According to r2SCAN+rVV10, the (010) facet of monoclinic SbAsSe₃ in P2₁/c has an ionization potential (IP) of 5.43 eV.
According to r2SCAN+U, the (100) facet of cubic cadmium cobaltite in Fd3̄m (spin-unpolarized) has an ionization potential (IP) of 5.33 eV.
According to r2SCAN+rVV10, the (110) surface of ZnBe2Se3 in Cmc21 has an ionization potential (IP) of 6.16 eV.
According to r²SCAN, the (11-20) surface of Mg2SnO4 in P-3m1 has an ionization potential (IP) of 6.09 eV.
At the r2SCAN+rVV10 level, the (001) facet of tetragonal Bi₂OSe₂ in P4/nmm shows an ionization potential (IP) of 5.36 eV.
According to r²SCAN, the (110) facet of tetragonal strontium samarium aluminum oxide (SrSmAlO₄) in I4mm (remark: 4f levels left out) has an ionization potential (IP) of 5.76 eV.
At the r2SCAN+U level, the (111) facet of monoclinic praseodymium nickel titanium oxide (Pr₂NiTiO₆) in P2₁/c (remark: 4f levels left out) shows an ionization potential (IP) of 5.95 eV.
According to r²SCAN, the (011) facet of low-temperature monoclinic bismuth orthophosphate has an ionization potential (IP) of 7.55 eV.
According to r2SCAN+U, the (010) surface of Sr2NiUO6 in P21/c has an ionization potential (IP) of 5.59 eV.
According to r²SCAN, the (210) surface of Ag2HgO2 in P43212 has an ionization potential (IP) of 5.47 eV.
At the r²SCAN level, the (010) surface of Ni2V2O7 in P21/c shows an ionization potential (IP) of 7.52 eV.
According to r²SCAN, the (0001) facet of rhombohedral samarium ruthenium oxide (Sm₆RuO₁₂) in R3̄ (remark: 4f levels left out) has an ionization potential (IP) of 5.50 eV.